## Ta₅Ru₆Ni (No. 71), V_Ru (q = 0) defect (next to 1 Ni, 5 Ru and 7 Ta), 24-atom cell
r2SCAN results
mean density of states in a window of roughly ±0.4 eV centred on E_F: 0.552 states/eV per atom

## Ti₂ZnAl₃ (No. 194)
r2SCAN results
mean density of states in a window of roughly ±0.4 eV centred on E_F: 0.606 states/eV per atom

## PdNiCuIn₂ (No. 156)
HSE06 results
mean density of states in a window of roughly ±0.4 eV centred on E_F: 0.346 states/eV per atom

## Ti₆PdSb (No. 200), Ni_Pd defect, 1 in 4
BLYP results
mean density of states in a window of roughly ±0.4 eV centred on E_F: 1.202 states/eV per atom

## Nb3Mo4 (R3m)
r2SCAN results
mean density of states in a window of roughly ±0.4 eV centred on E_F: 0.546 states/eV per atom

## Ba₂Au₃AgGa₄ (No. 115), Ga_Au (q = 0) defect (5-fold site), 30-atom cell
HSEsol results
mean density of states in a window of roughly ±0.4 eV centred on E_F: 0.439 states/eV per atom

## gamma2-Mn5Al8 (R3m), In substituting for Al (next to 8 Al and 3 Mn), 1 in 16
r2SCAN results
mean density of states in a window of roughly ±0.4 eV centred on E_F: 0.484 states/eV per atom
spin polarisation near the Fermi level: -23.47 %
net magnetic moment of the simulation cell (spin only): 28.79 μB
largest atomic spin magnetic moment: 3.291 μB

## Ca₂PtPd₃Si₄ (No. 21), Ge_Si defect (site 3 of 3), 1 in 12
SOGGA results
mean density of states in a window of roughly ±0.4 eV centred on E_F: 0.443 states/eV per atom